N on O's site in amorphous Ga-Zn oxide (Ga:Zn = 5:1), at an O site originally bonded to Ga at 1.87 Å, Ga at 1.93 Å, Ga at 1.95 Å
functional: DFT (r2SCAN)
remark: a learned potential made the glass; not checked against measurements, and a related check on crystals missed; one site in one model
(-/+) transition level above the valence band: 0.96 eV

Si dangling bond bonded to three C atoms near the interface between nitrided SiO2 and the polar faces of 4H-SiC, 0.7 Å into the 4H-SiC from interface 1, the Si face, (0001), of 4H-SiC against nitrided SiO2, total charge 0, reaction: Si• + H2 → Si-H + H
functional: DFT (r2SCAN)
remark: one path at one site in one model; the same calculation in HSE06 missed its lab check
relative energy of the initial state (zero: separated neutral dangling bond and H2 gas molecule): 0.16 eV
ΔE_rxn (separated reactants → separated products): 0.78 eV

noncentrosymmetric orthorhombic Pca2₁ polymorph of Hf0.5Zr0.5O2, clamped to the polar phase's (111) plane at -1% biaxial strain, in its own lowest orientation, one quasi-random Hf16Zr16O64 cell
functional: r2SCAN+rVV10
effective number of nearest neighbors of Hf: 6.8
average first-shell bond length of Hf: 2.126 Å
effective number of nearest neighbors of Zr: 6.8
average first-shell bond length of Zr: 2.139 Å
effective number of nearest neighbors of O: 3.4
average first-shell bond length of O: 2.131 Å

amorphous WO3 with 4.1 OH/nm² (model of the native oxide on W), reaction [C4H12NSi]H* + MoO2Cl2 → [C4H12NSi]MoO2Cl* + HCl at a full inhibitor layer of bis(dimethylamino)dimethylsilane (bound by SiMe2(NMe2)2 + 2 H* → SiC4H13N* + C2H7N; 2.0 per nm²), 1.46 nm² cell, gas at 10 Pa
functional: transition-state theory on optB88-vdW//r2SCAN+rVV10
remark: not checked against measurements; a product has no bond to the surface, and might desorb; one patch of a glass that a learned potential made; other bonds change too; the reference layer relaxed to a lower form; with estimated vibrations
Arrhenius activation energy for desorption of the gaseous product at 400 °C: 0.37 eV
base-10 logarithm of the product desorption rate constant in s⁻¹ at 400 °C: 12.7

Sn:Hf0.5Zr0.5O2, monoclinic P21/c, with Sn on 6.25% of cation sites and uncompensated V_O on 1.56% of O sites, stress-free, one quasi-random Hf15Zr15Sn2O63 cell
functional: HSE06 on r2SCAN+rVV10 geometries
remark: not checked against measurements
calculated electronic band gap (counting any defect levels): 3.56 eV

gaseous SiOClBr, name: bromochlorooxosilicon
functional: r2SCAN-D4//ωB97X-D3(BJ)
adiabatic ionisation energy: 10.34 eV

an extra Sn atom in amorphous Ru50Ta50, relaxed from the largest voids, mean over sites
functional: PBEsol on r2SCAN geometries
remark: not checked against measurements; a learned potential made the glass
solution energy relative to bulk Sn: 0.44 eV

interstitial S inside the layer in free-standing monolayer WSSe (Janus 2H)
functional: r2SCAN+rVV10+SOC
remark: the same atoms are lower as another defect; such values missed their lab check
(+/2+) double donor level above the valence band: -0.83 eV
(+/2+) double donor level below the conduction band: 2.40 eV
Fermi-level position of the +2/+1 charge-state transition, with the vacuum level as zero: -6.25 eV
(0/+) donor level above the valence band: 0.03 eV
(0/+) donor level below the conduction band: 1.55 eV
Fermi-level position of the +1/0 charge-state transition, with the vacuum level as zero: -5.40 eV

interstitial N2 in amorphous In-Ga-O (In:Ga = 2:1), at a site beside a void where it rests at charge 0 as an N2 molecule, with N bonded to In at 2.58 Å, and N bonded to no metal, Fermi level at the conduction band minimum, against N2 gas
functional: DD-PBE0
remark: a learned potential made the glass; not checked against measurements; without dispersion; one site in one model; includes a lasting rearrangement of the glass
charged-state formation energy (q = 0): 1.07 eV

surface reaction CH4_ads → CH3_ads + H_ads on Mo(321) with 5.4 × 10¹⁴ cm⁻² of preadsorbed C, 1.11 nm² cell
functional: r2SCAN+rVV10//rev-vdW-DF2
remark: not checked against measurements; the surface itself rearranges; the layer rearranges into a lower form than its reference; the layer has a lower arrangement that the search missed
ΔE of reaction with adsorbates at infinite separation: -1.43 eV

polar orthorhombic (Pca21) Hf0.5Zr0.5O2 with Ge on 9.38% of the cation sites, stress-free, one quasi-random Zr15Hf14Ge3O64 cell
functional: r2SCAN+rVV10
mass per unit volume: 7.942 g/cc
effective polar phonon frequency ω_eff: 281 1/cm

amorphous SiO2 surface with an OH density of 4.1 nm⁻², reaction O-H* + MoOF4 → O-MoOF3* + HF at a full inhibitor layer of bis(dimethylamino)dimethylsilane (bound by SiMe2(NMe2)2 + H* → SiC4H12N* + C2H7N; 2.1 per nm²), 1.45 nm² cell
functional: r2SCAN+rVV10
remark: one patch of a glass that a learned potential made; the slab has a lower form
dTS(H–F), reacting atoms: 1.42 Å
dTS(Mo–O), reacting atoms: 2.03 Å
shortest reacting O–H distance at the TS (of 3): 1.05 Å
reacting O-H distance at the transition state, longest of 3: 1.41 Å
dTS(Mo–F), reacting atoms: 2.08 Å

Si-site-doped SiGe (F-43m) with 7.3×10²⁰ B atoms per cm³ (3.12% of that sublattice), ordered alloy, periodic array of neutral dopants, at the undoped r2SCAN lattice, no spin-orbit coupling
functional: TASK on r2SCAN geometries
remark: the same calculation in HSE06 missed its lab check
hole optical mass: 0.293 mₑ
unscreened free-carrier plasma energy: 1.86 eV

amorphous In-Ga-Zn oxide (In:Ga:Zn = 3:1:1), O atom (bonded to 2 In and 2 Zn; 3.07 Å from the defect) at interstitial H (charge +1; as a hydroxyl; nearest metals In at 2.5 Å, Zn at 2.6 Å, In at 2.8 Å, In at 2.8 Å and Zn at 2.8 Å)
functional: LAK on r2SCAN geometries
remark: such values missed their lab check; a learned potential made the glass; includes a lasting rearrangement of the glass
¹⁷O quadrupolar coupling constant C_Q: 3.08 MHz

rutile TiO2 with 1 Al for Ti and 1 F for O in 8 formula units, lowest arrangement found, (001) film at +2% biaxial strain, space group Cm, the ideal rutile cell's axes a ≤ b
functional: DFT (LDA)
remark: not checked against measurements; the cell is polar, so this may be a frozen ferroelectric's response; undoped rutile TiO2 comes out much too soft; includes local shifts around the defects
ionic polarization calculated from formal charges: 10.1 μC/cm2

stepped 4H-SiC(000-1) surface with bilayer steps, H-terminated except at the reaction site, reaction SiH3* + H* → SiH2* + H2(g) (elimination from an adsorbed fragment; the group's H leaves with the other site's H) at two neighbouring atoms of a step's edge (Si-SiH3 and Si-H), 2.62 nm² cell
functional: transition-state theory on RPBE//r2SCAN+rVV10
remark: not checked against measurements
log₁₀ of the first-order rate constant for barrier crossing at 1100 °C, in s⁻¹: 3.6
log₁₀ of the first-order rate constant for barrier crossing at 1350 °C, in s⁻¹: 5.2
log₁₀ of the first-order rate constant for barrier crossing at 1600 °C, in s⁻¹: 6.5

Rh at an Ta site in a-Ta50C25N25, mean over sites
functional: RPBE on r2SCAN geometries
remark: not checked against measurements; a learned potential made the glass; some hops end in hardly any well; sites were chosen for an easy hop of the host's atom
vacancy exchange barrier with a neighboring Ta vacancy: 0.57 eV
vacancy-hop activation energy relative to Ta self-diffusion (migration barrier difference minus binding energy): -0.16 eV

Al on Hf's site in a stack of monoclinic HfO2(001) between TaN(001) electrodes, 8.8 Å from the electrode's outer plane at interface 2, in the monoclinic HfO2, at a site bonded to 7 O, 7.5×10¹³ per cm²
functional: DFT (r2SCAN)
remark: one site in one model; another charge is nearly as low
defect-induced gain in Bader electrons of the electrode: 0.06
Bader effective charge of the Al atom (negative = electrons gained): 2.59 e
distance from the Al atom to its nearest bonded neighbour, O: 1.85 Å

bond scission of adsorbed SiIN(CH3)2 that gives N(CH3)2* and SiI* on the Si-terminated (110) surface of Mo3Si
functional: optB88-vdW//rev-vdW-DF2
remark: the same calculation in rev-vdW-DF2 missed its lab check
activation energy from the adsorbed reactant: 0.75 eV

β-Si3N4(0001) (NH2: 6.0 nm⁻², NH: 6.0 nm⁻²), etch step (*N)2(*NH)SiF + H2O(g) → (*N)2SiF(OH)···*NH2 (H2O adding across the Si-N back bond (to *NH); biaxially strained by -2%), 1.44 nm² cell
functional: r2SCAN+rVV10
barrier ZPE correction (referenced to the adsorbed initial state): -0.06 eV
zero-point energy correction to the TS energy with respect to the isolated reactants: 0.01 eV
ZPE(adsorbed reactant state) − ZPE(separated reactants): 0.07 eV
zero-point vibrational energy (ZPVE) contribution to the reaction energy from isolated reactants to product: 0.15 eV

diamond cubic Si (space group Fd-3m), Mo on Si's site, neutral, 2 unpaired electrons
functional: PBEsol (partly with r2SCAN force constants) + T-matrix and Boltzmann transport
remark: the same calculation in r2SCAN missed its lab check; leaves out scattering by the defect's spin or reorientation; from a small supercell, whose images affect the defect strongly
critical defect concentration for a 10% drop in κL at 300 K: 3.2e+18 per cm³
critical defect concentration for a 50% drop in κL at 300 K: 7e+19 per cm³

low-density a-InGaZnO4 model with ρ = 5.24 g·cm⁻³, Ga atom (bonded to 4 O at 1.82 to 1.90 Å), defect-free, quenched sample 8
functional: LAK on r2SCAN geometries
remark: such values missed their lab check; a learned potential made the glass
NQCC C_Q for Ga-71: 14.5 MHz

wurtzite-type GaN containing Ge at 18.8% of cation sites and charge-balancing cation vacancies at 6.25% of cation sites, stress-free, one quasi-random Ga36Ge9N48 cell, uniform polarization reversal through the layered hexagonal structure
functional: r2SCAN+rVV10
remark: not checked against measurements
ferroelectric switching energy barrier: 397.2 meV per formula unit
energy of the polarization-reversed state with respect to the starting state, for a fixed dopant arrangement: 7.9 meV per formula unit
half of the polarisation reversal 2P_s along the c-axis: 135.6 μC/cm2

wurtzite AlN, stress-free, single domain
functional: DFT (r2SCAN)
piezoelectric stress constant e33: 1.46 C/m²
piezoelectric stress constant e31: -0.58 C/m²
piezoelectric stress constant e15: -0.30 C/m²
e31,f: -0.98 C/m²